First-principles data

Crystal; Space group; measured; Functional; Enthalpy of formation [eV atom⁻¹]
Zn2Si3O8; No. 212; -; DFT (r2SCAN); -2.5
RbLiMg2Al2V4Si16O48; P-1; -; DFT (r2SCAN); -2.9
Ni9O14; No. 2; -; r2SCANh; -1.1
CaZrN2; No. 166; -; DFT (r2SCAN); -1.8
Ca2La2NiO7; No. 5; -; DFT (r2SCAN); -2.9
Cu5Al5GeO12; No. 10; -; r2SCAN+U+rVV10; -2.3
Zr5O2N5; No. 12; -; DFT (r2SCAN); -2.3
CoNi2Rh2IrPt4; No. 99; -; DFT-PBEsol; -0.1
K8AuO3; No. 166; -; r2SCAN+rVV10; -0.8
lacunar spinel GaV4Se8; No. 216; -; DFT (r2SCAN); -0.9
Ti2Ni3Pd3; P3m1; -; DFT (r2SCAN); -0.5
GaSn4Bi; No. 164; -; DFT (r2SCAN); 0.0
BaNiO2; No. 152; -; r2SCAN+U; -2.0
Ba4Mn4MoO3(PO4)(P2O7)3; P1; -; r2SCAN+U; -2.7
Y3HfSn8; No. 2; -; DFT (r2SCAN); -0.5
NaLa(O2)2; Pc; -; DFT (r2SCAN); -2.0
β-hafnium nitride bromide; No. 166; -; r2SCAN+rVV10; -2.0
Sc17Ti4Ta4C21; No. 2; -; DFT (r2SCAN); -0.7
Dy2Co2Sn; No. 71; -; DFT (r2SCAN); -0.4
Sm6WO12; No. 148; Sm6WO12 (phase not stated): formation enthalpy -6508.6 kJ/mol; DFT (r2SCAN); -3.5
W2Ni15AlSb2; R-3m; -; DFT (r2SCAN); -0.1
Sc2Tc3Ga; P63/mmc; -; DFT-PBEsol; -0.4
BaAu2Sn2; No. 129; -; DFT (r2SCAN); -0.6
Al2Cr4O9; P-3c1; -; hybrid DFT (HSE06); -2.6